* amorphous form of Ga2O3, O atom (bonded to 3 Ga; 2.67 Å from the defect) at an O vacancy holding one H (charge +1; as H on metal; the missing O was bonded to 3 Ga; nearest metals Ga at 1.7 Å, Ga at 1.9 Å, Ga at 2.3 Å, Ga at 3.0 Å and Ga at 3.7 Å): HSE06 on r2SCAN geometries (remark: such values missed their lab check; a learned potential made the glass) quadrupole coupling C_Q of ¹⁷O 6.98 MHz
* a-InZnO (In:Zn = 1:3), O atom (bonded to 4 Zn; 2.98 Å from the defect) at two interstitial H from a split H2 (charge 0; as one H on metal and a hydroxyl; the metals nearest to either H are Zn at 1.6 Å, Zn at 1.7 Å, Zn at 2.5 Å, Zn at 2.5 Å and In at 2.7 Å): LAK on r2SCAN geometries (remark: such values missed their lab check; a learned potential made the glass; includes a lasting rearrangement of the glass) quadrupole coupling C_Q of ¹⁷O -2.09 MHz
* a-InZnO (In:Zn = 5:1), O atom (bonded to 3 In and 1 Zn; 2.59 Å from the defect) at an O vacancy (charge 0; the missing O was bonded to 2 In and 1 Zn; nearest metals Zn at 1.7 Å, In at 2.1 Å, In at 2.5 Å, Zn at 2.7 Å and In at 3.0 Å): HSE06 on r2SCAN geometries (remark: such values missed their lab check; a learned potential made the glass; it may ionize in a larger cell) quadrupole coupling C_Q of ¹⁷O -1.44 MHz
* amorphous 10:1:1 indium-gallium-zinc oxide, O atom (bonded to 3 In and 1 Ga; 3.46 Å from the defect) at an O vacancy (charge 0; the missing O was bonded to 2 Ga and 1 Zn; nearest metals Ga at 1.5 Å, Ga at 1.7 Å, Zn at 2.1 Å, Ga at 3.2 Å and In at 3.5 Å): DFT-r2SCAN (remark: such values missed their lab check; a learned potential made the glass; it may ionize in a larger cell) quadrupole coupling C_Q of ¹⁷O 3.56 MHz, field-gradient asymmetry η 0.46
* a-InGaO (In:Ga = 2:1), O atom (bonded to 2 In and 1 Ga at 1.83 to 2.19 Å), non-defective cell, melt-quench realization 3: HSE06 on r2SCAN geometries (remark: such values missed their lab check; a learned potential made the glass) quadrupole coupling C_Q of ¹⁷O 5.59 MHz
* amorphous In-Zn oxide (In:Zn = 1:1), O atom (bonded to 3 In and 1 Zn; 3.39 Å from the defect) at interstitial H (charge -1; as a hydroxyl; nearest metals In at 2.5 Å, In at 2.7 Å, In at 2.8 Å, In at 2.8 Å and In at 3.1 Å): DFT-r2SCAN (remark: such values missed their lab check; a learned potential made the glass; it may ionize in a larger cell; metals trap two of the electrons, and in HSE06 such forms are almost never as stable as charge +1) quadrupole coupling C_Q of ¹⁷O -1.76 MHz, field-gradient asymmetry η 0.87
* amorphous 3:2:1 indium-gallium-zinc oxide, O atom (bonded to 2 Ga and 1 Zn; 2.70 Å from the defect) at interstitial H (charge -1; as H on metal; nearest metals Ga at 1.7 Å, Ga at 1.9 Å, Ga at 2.8 Å, Ga at 2.9 Å and In at 3.3 Å): LAK on r2SCAN geometries (remark: such values missed their lab check; a learned potential made the glass; usually not the lowest form at this charge) quadrupole coupling C_Q of ¹⁷O 5.27 MHz
* amorphous 2:1:1 indium-gallium-zinc oxide, O atom (bonded to 3 In; to 3 In and 1 Ga without the defect; 3.76 Å from the defect) at an O vacancy (charge +2; the missing O was bonded to 3 In and 1 Ga; nearest metals In at 2.2 Å, In at 2.3 Å, Ga at 2.4 Å, In at 2.5 Å and In at 3.3 Å): LAK on r2SCAN geometries (remark: such values missed their lab check; a learned potential made the glass) quadrupole coupling C_Q of ¹⁷O 4.89 MHz
* amorphous 5:1:3 indium-gallium-zinc oxide, O atom (neighbours Zn at 2.02 Å (which has 4 O), In at 2.04 Å (4 O), Zn at 2.13 Å (4 O), In at 2.23 Å (6 O); 2.51 Å from the defect) at an O vacancy (charge +2; the missing O was bonded to 2 In and 2 Zn; nearest metals In at 2.1 Å, Zn at 2.2 Å, In at 2.6 Å, Zn at 2.8 Å and In at 3.4 Å): LAK on r2SCAN geometries (remark: such values missed their lab check; a learned potential made the glass) quadrupole coupling C_Q of ¹⁷O 3.37 MHz, field-gradient asymmetry η 0.39
* a-GaZnO (Ga:Zn = 1:2), O atom (bonded to 1 Ga and 2 Zn; 2.80 Å from the defect) at interstitial H (charge +1; as a hydroxyl; nearest metals Zn at 2.4 Å, Zn at 2.4 Å, Zn at 2.4 Å, Ga at 2.6 Å and Zn at 2.8 Å): DFT-r2SCAN (remark: such values missed their lab check; a learned potential made the glass; includes a lasting rearrangement of the glass) quadrupole coupling C_Q of ¹⁷O 5.02 MHz, field-gradient asymmetry η 0.65
* a-InGaO (In:Ga = 1:5), O atom (bonded to 3 Ga; to 2 Ga without the defect; 3.55 Å from the defect) at an O vacancy (charge +2; the missing O was bonded to 3 Ga; nearest metals Ga at 1.4 Å, Ga at 2.2 Å, Ga at 2.4 Å, Ga at 3.4 Å and Ga at 3.5 Å): LAK on r2SCAN geometries (remark: such values missed their lab check; a learned potential made the glass; the structure isn't a minimum in HSE06; includes a lasting rearrangement of the glass) quadrupole coupling C_Q of ¹⁷O 4.62 MHz
* a-InZnO (In:Zn = 2:1), O atom (neighbours In at 2.07 Å (which has 5 O), In at 2.21 Å (5 O), In at 2.26 Å (6 O), In at 2.28 Å (6 O); 2.63 Å from the defect) at interstitial H (charge -1; as H on metal; nearest metals In at 1.8 Å, In at 1.9 Å, Zn at 2.9 Å, In at 3.0 Å and In at 3.2 Å): DFT-r2SCAN (remark: such values missed their lab check; a learned potential made the glass; usually not the lowest form at this charge) quadrupole coupling C_Q of ¹⁷O 3.47 MHz, field-gradient asymmetry η 0.58
* a-GaZnO (Ga:Zn = 2:1), O atom (bonded to 2 Ga and 1 Zn at 1.81 to 2.00 Å), non-defective cell, melt-quench realization 6: DFT-r2SCAN (remark: such values missed their lab check; a learned potential made the glass) quadrupole coupling C_Q of ¹⁷O 4.74 MHz, field-gradient asymmetry η 0.89
* low-density amorphous InGaZnO4 (5.53 g/cm³), O atom (bonded to 3 In and 1 Zn; 2.67 Å from the defect) at an O vacancy with one H 2.6 Å away (charge -1; as H on metal; the missing O was bonded to 2 In and 1 Zn; the metals nearest to the vacant site are In at 1.5 Å, In at 1.9 Å, Zn at 3.3 Å, Zn at 3.4 Å and Zn at 3.5 Å): HSE06 on r2SCAN geometries (remark: such values missed their lab check; a learned potential made the glass; the structure isn't a minimum in HSE06; metals trap two of the electrons, and in HSE06 such forms are almost never as stable as charge +1) quadrupole coupling C_Q of ¹⁷O 2.36 MHz
* a-InZnO (In:Zn = 1:5), O atom (bonded to 2 In and 2 Zn at 2.00 to 2.19 Å), non-defective cell, melt-quench realization 6: HSE06 on r2SCAN geometries (remark: such values missed their lab check; a learned potential made the glass) quadrupole coupling C_Q of ¹⁷O -2.78 MHz
* a-InGaO (In:Ga = 3:1), O atom (bonded to 3 In; 2.91 Å from the defect) at an O vacancy holding one H (charge -1; as H on metal; the missing O was bonded to 3 In and 1 Ga; nearest metals Ga at 1.7 Å, In at 1.9 Å, In at 2.4 Å, In at 2.5 Å and In at 3.6 Å): DFT-r2SCAN (remark: such values missed their lab check; a learned potential made the glass; it may ionize in a larger cell; metals trap two of the electrons, and in HSE06 such forms are almost never as stable as charge +1) quadrupole coupling C_Q of ¹⁷O 3.88 MHz, field-gradient asymmetry η 0.77
* amorphous In-Ga-Zn oxide (In:Ga:Zn = 1:4:1), O atom (bonded to 2 In and 2 Zn; 3.40 Å from the defect) at interstitial H (charge -1; as H on metal; nearest metals In at 1.8 Å, Ga at 2.2 Å, Ga at 2.5 Å, Ga at 2.7 Å and In at 2.8 Å): HSE06 on r2SCAN geometries (remark: such values missed their lab check; a learned potential made the glass; usually not the lowest form at this charge; includes a lasting rearrangement of the glass) quadrupole coupling C_Q of ¹⁷O 2.94 MHz
* amorphous In-Ga-Zn oxide (In:Ga:Zn = 2:1:3), O atom (bonded to 2 In and 2 Zn; 3.47 Å from the defect) at an O vacancy (charge 0; the missing O was bonded to 2 In, 1 Ga and 1 Zn; nearest metals In at 1.7 Å, Zn at 1.9 Å, Ga at 2.1 Å, In at 2.7 Å and Zn at 3.7 Å): LAK on r2SCAN geometries (remark: such values missed their lab check; a learned potential made the glass) quadrupole coupling C_Q of ¹⁷O 1.74 MHz
* a-GaZnO (Ga:Zn = 1:1), O atom (bonded to 2 Ga and 1 Zn; 2.89 Å from the defect) at an O vacancy (charge 0; the missing O was bonded to 2 Ga and 1 Zn; nearest metals Ga at 1.5 Å, Ga at 1.7 Å, Ga at 3.5 Å, Ga at 3.6 Å and Zn at 3.6 Å): HSE06 on r2SCAN geometries (remark: such values missed their lab check; a learned potential made the glass; includes a lasting rearrangement of the glass) quadrupole coupling C_Q of ¹⁷O 4.78 MHz
* amorphous In-Ga-Zn oxide (In:Ga:Zn = 5:1:6), O atom (bonded to 1 In, 1 Ga and 1 Zn; to 1 In, 1 Ga and 2 Zn without the defect; 1.94 Å from the defect) at an O vacancy holding one H (charge +1; as H on metal; the missing O was bonded to 2 In and 2 Zn; nearest metals Zn at 2.0 Å, In at 2.1 Å, In at 2.1 Å, Ga at 3.7 Å and Ga at 3.7 Å): DFT-r2SCAN (remark: such values missed their lab check; a learned potential made the glass; includes a lasting rearrangement of the glass) quadrupole coupling C_Q of ¹⁷O 3.33 MHz, field-gradient asymmetry η 0.74
* amorphous In-Ga-Zn oxide (In:Ga:Zn = 2:3:1), O atom (bonded to 1 In and 2 Ga; 3.36 Å from the defect) at interstitial H (charge -1; as H on metal; nearest metals In at 1.7 Å, In at 3.0 Å, Ga at 3.1 Å, Ga at 3.3 Å and Ga at 3.6 Å): HSE06 on r2SCAN geometries (remark: such values missed their lab check; a learned potential made the glass; usually not the lowest form at this charge) quadrupole coupling C_Q of ¹⁷O 4.72 MHz
* a-InGaO (In:Ga = 1:1), O atom (bonded to 2 In and 2 Ga; 2.97 Å from the defect) at interstitial H (charge +1; as a hydroxyl; nearest metals Ga at 2.4 Å, Ga at 2.5 Å, In at 2.6 Å, In at 2.6 Å and In at 2.7 Å): HSE06 on r2SCAN geometries (remark: such values missed their lab check; a learned potential made the glass) quadrupole coupling C_Q of ¹⁷O -2.45 MHz
* amorphous 1:3:2 indium-gallium-zinc oxide, O atom (bonded to 2 Ga and 1 Zn; 3.65 Å from the defect) at an O vacancy (charge +2; the missing O was bonded to 2 In and 1 Ga; nearest metals In at 2.2 Å, Ga at 2.8 Å, In at 3.0 Å, Zn at 3.2 Å and Ga at 3.3 Å): LAK on r2SCAN geometries (remark: such values missed their lab check; a learned potential made the glass) quadrupole coupling C_Q of ¹⁷O 5.16 MHz
* amorphous 4:1:1 indium-gallium-zinc oxide, O atom (bonded to 3 In and 1 Ga; 2.46 Å from the defect) at an O vacancy with one H 3.7 Å away (charge -1; as H on metal; the missing O was bonded to 4 In; the metals nearest to the vacant site are Ga at 1.7 Å, In at 1.7 Å, In at 1.8 Å, In at 3.2 Å and Zn at 3.6 Å): DFT-r2SCAN (remark: such values missed their lab check; a learned potential made the glass; it may ionize in a larger cell; metals trap two of the electrons, and in HSE06 such forms are almost never as stable as charge +1) quadrupole coupling C_Q of ¹⁷O 4.49 MHz, field-gradient asymmetry η 0.57